Calculated properties

Q: What does PET-OMat-S (machine-learned potential) give for CuHf2Sb3 (P-4m2, no. 115)?
A: The formation energy is -0.3 eV per atom.

Q: What does BLYP give for BaSr3Hg4In4 (Pm, no. 6) (remark: doubtful: it includes the strain energy of another functional's geometry)?
A: The formation energy is -0.4 eV per atom.

Q: What does r²SCAN+SOC give for Ag4Zn2Ga (Cmmm) (remark: doubtful: it includes the strain energy of another functional's geometry)?
A: The formation energy is 0.0 eV per atom.

Q: What does r²SCAN give for NaMnCl3 (R-3)?
A: The formation energy is -1.8 eV per atom.
In the lab, NaMnCl3 (R-3) shows a formation enthalpy of -214.5 kcal/mol (298 K, solution calorimetry).

Task: estimate the PBEsol result for In5Sb3As2 (C2).
Answer: formation energy -0.1 eV per atom

Task: estimate the PBEsol result for ZnP (P-1).
Answer: formation energy -0.1 eV per atom

Task: estimate the PBEsol result for ZrPtAl (P-62m, no. 189).
Answer: formation energy -1.1 eV per atom

Q: What does BEEF-vdW give for TaPdTe3S (P3m1)?
A: The formation energy is -0.2 eV per atom.